Calculated properties

With PET-MAD-S 1.6 (machine-learned potential), we obtain for a nitrogen-on-carbon substitution in rock-salt vanadium(IV) carbide (Fm-3m) (1 of 16 replaced) a substitution energy of -1.23 eV.
With r²SCAN, we obtain for a zinc-on-indium substitution in monoclinic indium monoiodide (InI) (C2/c) (1 of 14 replaced) a substitution energy of 1.46 eV.
With GGA-PBEsol, we obtain for an antimony-on-germanium substitution (site 1 of 2) in tetragonal HfZrGe2O8 (I-4m2) (1 of 6 replaced) (remark: doubtful) a substitution energy of 3.62 eV.
With GGA-PBEsol, we obtain for a phosphorus-on-boron substitution in AlB2-type vanadium diboride (P6/mmm) (1 of 16 replaced) a substitution energy of 3.37 eV.
With rev-vdW-DF2, we obtain for a zirconium-on-lanthanum substitution in tetragonal LaPd2Ge2 (I4/mmm) (1 of 5 replaced) a substitution energy of 1.77 eV.
Calculations on Nb substituting for Cr in WCr2P3 (P-6m2) (1 in 8) with PET-OMat-S (machine-learned potential) yield a substitution energy of -0.44 eV.
With GGA-PBE, we obtain for a fluorine-on-oxygen substitution in wurtzite zinc monoxide (1 of 18 replaced) a substitution energy of -0.12 eV.
Calculations on a bromine-on-tellurium substitution in rock-salt lanthanum monotelluride (Fm-3m) (1 of 16 replaced) with SevenNet-l3i5 (machine-learned potential) yield a substitution energy of 0.43 eV.
With r²SCAN, we obtain for N substituting for C (next to 5 Hf and 1 Ti) in Hf2TiC3 (I4/mmm) (1 in 15) (remark: doubtful) a substitution energy of -2.25 eV.
With LDA, we obtain for an indium-on-gallium substitution (site 1 of 3) in orthorhombic Ga5Al2Sb7 (Imm2) (1 of 10 replaced) (remark: doubtful: it includes the strain energy of another functional's geometry) a substitution energy of 0.12 eV.
With GGA-PBE, we obtain for an antimony-on-tin substitution in tetragonal copper zinc tin sulphide (Cu2ZnSnS4) (I-4) (1 of 4 replaced) a substitution energy of 1.14 eV.
With PET-OMat-S (machine-learned potential), we obtain for Co substituting for Ni (site 1 of 2) in BaHfNi4Al6 (P6/mmm) (1 in 12) a substitution energy of 0.65 eV.
With SevenNet-l3i5 (machine-learned potential), we obtain for a tin-on-antimony substitution in cubic pyrochlore silver metaantimonate (1 of 8 replaced) a substitution energy of 0.36 eV.
Calculations on V substituting for Pb in TiPbS2Se2 (P3m1) (1 in 4) with LDA (remark: doubtful: it includes the strain energy of another functional's geometry) yield a substitution energy of -3.07 eV.
Calculations on C substituting for Ge in SiGe (R-3m) (1 in 14) with LDA (remark: doubtful: it includes the strain energy of another functional's geometry) yield a substitution energy of 1.59 eV.
With PET-OMat-S (machine-learned potential), we obtain for a tin-on-aluminum substitution in rhombohedral lithium aluminum disulfide (LiAlS2) (R3m) (1 of 7 replaced) a substitution energy of 2.10 eV.